Computed values

| formula | case | functional | remark | result |
|---|---|---|---|---|
| anatase TiO2 with 2 Y for Ti and 1 W for Ti in 8 formula units | lowest arrangement found, stress-free, space group P1 | r2SCAN+rVV10 | not checked against measurements; the anatase cell is partly reconstructed | mean bond length of Ti 1.925 Å; shortest bond of Ti 1.839 Å; effective coordination number of Ti 5.5; largest displacement of Ti from its ideal site 0.78 Å; mean bond length of Y 2.297 Å; shortest bond of Y 2.180 Å |
| α-PbO2-type TiO2 with 1 Ce for Ti in 8 formula units | stress-free, space group C2 | r2SCAN+rVV10 | not checked against measurements; the α-PbO2-type cell is partly reconstructed; the α-PbO2-type cell's phonons weren't tested | mean bond length of Ti 1.940 Å; effective coordination number of Ti 5.4; mean bond length of Ce 2.214 Å; effective coordination number of Ce 5.8 |
| Lu-doped brookite TiO2 (2 Lu on Ti sites and 1 oxygen vacancy per 8 f.u.) | most stable of the configurations tested, unstressed P-1 structure | r2SCAN+rVV10 | not checked against measurements; the brookite cell is partly reconstructed; the brookite cell's phonons weren't tested | mean bond length of Ti 1.915 Å; effective coordination number of Ti 5.1; mean bond length of Lu 2.226 Å; effective coordination number of Lu 6.8 |
| α-PbO2 phase of TiO2 with 2 aluminum in place of titanium and 1 oxygen vacancy per 16 formula units | one SQS realization, zero-stress geometry, s.g. P1 | r2SCAN+rVV10 | not checked against measurements; the α-PbO2-type cell's phonons weren't tested | mean bond length of Ti 1.937 Å; effective coordination number of Ti 5.5; mean bond length of Al 1.849 Å; effective coordination number of Al 4.9 |
| TiO2 in the anatase structure with O-site substitution of 1 S per 8 f.u. | fully relaxed, space group P1 | r2SCAN+rVV10 | not checked against measurements | mean bond length of Ti 1.955 Å; effective coordination number of Ti 5.6 |
| perovskite SrTiO3 supercell of 8 formula units with 1 Sr replaced by La and another 1 by Na | most stable configuration found, fully relaxed cell, C2 symmetry | r2SCAN+rVV10 | not checked against measurements | mean bond length of Ti 1.950 Å; shortest bond of Ti 1.900 Å; effective coordination number of Ti 6; largest displacement of Ti from its ideal site 0.07 Å; largest displacement of O from its ideal site 0.23 Å |
| TiO2 (rutile) | (110) film strained 25% of the way to the lattice of RuO2, space group Cmmm | r2SCAN+rVV10 | not checked against measurements; its symmetry isn't settled | mean bond length of Ti 1.958 Å; shortest bond of Ti 1.954 Å; effective coordination number of Ti 6; largest displacement of Ti from its ideal site 0.00 Å; largest displacement of O from its ideal site 0.00 Å |
| TiO2 in the anatase structure with Ti-site substitution of 1 Te per 16 f.u. | fully relaxed, space group C2 | r2SCAN+rVV10 | not checked against measurements | mean bond length of Ti 1.949 Å; effective coordination number of Ti 5.9; mean bond length of Te 2.066 Å; effective coordination number of Te 5.8 |
| rutile TiO2 | (111) film clamped to the lattice of SnO2, space group Cc | r2SCAN+rVV10 | not checked against measurements | mean bond length of Ti 1.944 Å; shortest bond of Ti 1.846 Å; effective coordination number of Ti 5.2; largest displacement of Ti from its ideal site 0.22 Å; largest displacement of O from its ideal site 0.06 Å |
| rutile-type TiO2–HfO2 superlattice with (100) interfaces | alternating 1 and 3 cation planes, zero stress, space group P2 | r2SCAN+rVV10 | not checked against measurements | mean bond length of Ti 1.917 Å; shortest bond of Ti 1.842 Å; effective coordination number of Ti 4.7; largest displacement of Ti from its ideal site 0.25 Å; mean bond length of Hf 2.079 Å; shortest bond of Hf 2.070 Å |
| TiO2 in the anatase structure with Ti-site substitution of 1 Sn per 8 f.u. | fully optimized at 0 GPa, P-42m space group | r2SCAN+rVV10 | not checked against measurements | mean bond length of Ti 1.949 Å; effective coordination number of Ti 5.9; mean bond length of Sn 2.032 Å; effective coordination number of Sn 6 |
| TiO2 (rutile) | (100) film at +0.5% biaxial strain, space group Pnnm | r2SCAN+rVV10 | not checked against measurements | mean bond length of Ti 1.957 Å; shortest bond of Ti 1.950 Å; effective coordination number of Ti 6; largest displacement of Ti from its ideal site 0.00 Å; largest displacement of O from its ideal site 0.02 Å |
| the 180° domain wall on (100) in tetragonal BaTiO3 | at -0.5% biaxial strain across the polar axis | r2SCAN+rVV10 | - | mean bond length of Ti (inside a domain) 2.002 Å; mean bond length of Ba (inside a domain) 2.827 Å; mean bond length of Ti (at the wall) 2.002 Å; mean bond length of Ba (at the wall) 2.827 Å; mean bond length of Ba (at the moving wall's transition state) 2.828 Å; mean bond length of Ti (at the moving wall's transition state) 1.999 Å |
| anatase TiO2 with 1 Sn for Ti in 16 formula units | stress-free, space group P-4m2 | r2SCAN+rVV10 | not checked against measurements | mean bond length of Ti 1.947 Å; effective coordination number of Ti 5.9; mean bond length of Sn 2.026 Å; effective coordination number of Sn 6 |
| TiO2 in the anatase structure with Ti-site substitution of 1 Zr per 8 f.u. | Cm phase under -2% (101) epitaxial strain | r2SCAN+rVV10 | not checked against measurements | mean bond length of Ti 1.937 Å; shortest bond of Ti 1.868 Å; effective coordination number of Ti 5.9; largest displacement of Ti from its ideal site 0.14 Å; mean bond length of Zr 2.052 Å; shortest bond of Zr 2.014 Å |
| anatase cell of 8 TiO2 units with 1 In and 1 Ta occupying Ti positions | most stable of the configurations tested, unstressed P-42m structure | r2SCAN+rVV10 | not checked against measurements | mean bond length of Ti 1.955 Å; effective coordination number of Ti 6; mean bond length of In 2.097 Å; effective coordination number of In 5.8; mean bond length of Ta 1.960 Å; effective coordination number of Ta 5.7 |
| rutile-type TiO2–ZrO2 superlattice with (001) interfaces | 3 and 3 cation planes in turn, stress-free, space group Amm2 | r2SCAN+rVV10 | not checked against measurements | mean bond length of Ti 1.962 Å; shortest bond of Ti 1.883 Å; effective coordination number of Ti 5.7; largest displacement of Ti from its ideal site 0.17 Å; mean bond length of Zr 2.086 Å; shortest bond of Zr 2.043 Å |
| rutile TiO2 | (100) film strained 25% of the way to the lattice of IrO2, space group P42/mnm | r2SCAN+rVV10 | not checked against measurements; its symmetry isn't settled | mean bond length of Ti 1.961 Å; shortest bond of Ti 1.959 Å; effective coordination number of Ti 6; largest displacement of Ti from its ideal site 0.00 Å; largest displacement of O from its ideal site 0.00 Å |
| TiO2 in the anatase structure with Ti-site substitution of 1 Te per 8 f.u. | stress-free, space group Cm | r2SCAN+rVV10 | not checked against measurements | mean bond length of Ti 1.944 Å; effective coordination number of Ti 5.7; mean bond length of Te 2.044 Å; effective coordination number of Te 5 |
| rutile-type TiO2 with 1 substitutional Bi on the Ti sublattice and 1 interstitial H per 8-formula-unit cell | most stable configuration found, fully relaxed cell, P1 symmetry | r2SCAN+rVV10 | not checked against measurements | mean bond length of Ti 1.932 Å; shortest bond of Ti 1.830 Å; effective coordination number of Ti 5.3; largest displacement of Ti from its ideal site 0.34 Å; mean bond length of Bi 2.275 Å; shortest bond of Bi 2.251 Å |
| anatase TiO2 supercell of 8 formula units with 1 Ti replaced by Zn and 2 H added interstitially | most stable configuration found, fully relaxed cell, P1 symmetry | r2SCAN+rVV10 | not checked against measurements | mean bond length of Ti 1.944 Å; effective coordination number of Ti 5.8; mean bond length of Zn 2.060 Å; effective coordination number of Zn 6; mean bond length of H 0.989 Å; effective coordination number of H 1 |
| anatase TiO2 supercell of 8 formula units with 1 Ti replaced by Be and 2 H added interstitially | most stable configuration found, fully relaxed cell, P1 symmetry | r2SCAN+rVV10 | not checked against measurements | mean bond length of Ti 1.936 Å; effective coordination number of Ti 5.6; mean bond length of Be 1.658 Å; effective coordination number of Be 3.7; mean bond length of H 0.980 Å; effective coordination number of H 1 |
| anatase TiO2 with 1 Be for Ti and 1 O vacancy in 12 formula units | lowest arrangement found, stress-free, space group Cm | r2SCAN+rVV10 | not checked against measurements | mean bond length of Ti 1.923 Å; effective coordination number of Ti 5.5; mean bond length of Be 1.661 Å; effective coordination number of Be 4 |
| rutile TiO2 with 1 Ti replaced by Si in a supercell of 8 formula units | coherently strained (001) film, biaxial ε_∥ = 0%, C2/m symmetry | r2SCAN+rVV10 | not checked against measurements | mean bond length of Ti 1.944 Å; shortest bond of Ti 1.873 Å; effective coordination number of Ti 5.8; largest displacement of Ti from its ideal site 0.15 Å; mean bond length of Si 1.807 Å; shortest bond of Si 1.780 Å |
| TiO2 in the anatase structure with Ti-site substitution of 2 Ce per 8 f.u. | single quasirandom supercell with P-1 symmetry at zero stress | r2SCAN+rVV10 | not checked against measurements; the anatase cell is partly reconstructed | mean bond length of Ti 1.928 Å; effective coordination number of Ti 5.6; mean bond length of Ce 2.281 Å; effective coordination number of Ce 6.4 |
| anatase TiO2 with 1 Sc for Ti and 1 Cl for O in 8 formula units | lowest arrangement found, stress-free, space group P1 | r2SCAN+rVV10 | not checked against measurements; functionals give different space groups | mean bond length of Ti 1.942 Å; shortest bond of Ti 1.824 Å; effective coordination number of Ti 5.5; largest displacement of Ti from its ideal site 0.22 Å; mean bond length of Sc 2.089 Å; shortest bond of Sc 2.007 Å |
| TiO2 in the anatase structure with Ti-site substitution of 1 Zr per 16 f.u. | fully optimized at 0 GPa, P-4m2 space group | r2SCAN+rVV10 | not checked against measurements | mean bond length of Ti 1.948 Å; effective coordination number of Ti 5.9; mean bond length of Zr 2.052 Å; effective coordination number of Zr 5.9 |
| TiO2 (rutile) | (100) film strained 25% of the way to the lattice of WO2, space group Pnnm | r2SCAN+rVV10 | not checked against measurements | mean bond length of Ti 1.950 Å; shortest bond of Ti 1.935 Å; effective coordination number of Ti 6; largest displacement of Ti from its ideal site 0.00 Å; largest displacement of O from its ideal site 0.03 Å |
| rutile-type TiO2 with 1 substitutional Mg on the Ti sublattice and 1 vacancy on the O sublattice per 16-formula-unit cell | most stable configuration found, cell and ions fully relaxed, Cm symmetry | r2SCAN+rVV10 | not checked against measurements | mean bond length of Ti 1.943 Å; shortest bond of Ti 1.746 Å; effective coordination number of Ti 5.7; largest displacement of Ti from its ideal site 0.35 Å; mean bond length of Mg 1.993 Å; shortest bond of Mg 1.954 Å |
| anatase TiO2 with 2 La for Ti and 1 W for Ti in 8 formula units | lowest arrangement found, stress-free, space group P1 | r2SCAN+rVV10 | not checked against measurements; the anatase cell is probably only metastable; the anatase cell is partly reconstructed | mean bond length of Ti 1.923 Å; shortest bond of Ti 1.791 Å; effective coordination number of Ti 5.2; largest displacement of Ti from its ideal site 0.86 Å; mean bond length of La 2.426 Å; shortest bond of La 2.288 Å |
| TiO2 (anatase, 12 f.u.) with 1 of the Ti sites occupied by Mg and 1 of the O sites vacant | most stable configuration found, fully relaxed cell, P1 symmetry | r2SCAN+rVV10 | not checked against measurements | mean bond length of Ti 1.926 Å; effective coordination number of Ti 5.6; mean bond length of Mg 1.987 Å; effective coordination number of Mg 4.9 |
| rutile TiO2 with 1 Zr for Ti in 8 formula units | (101) film clamped to the lattice of RuO2, space group P-1 | r2SCAN+rVV10 | not checked against measurements; for one orientation of the dopants | mean bond length of Ti 1.943 Å; shortest bond of Ti 1.886 Å; effective coordination number of Ti 5.9; largest displacement of Ti from its ideal site 0.11 Å; mean bond length of Zr 2.056 Å; shortest bond of Zr 2.029 Å |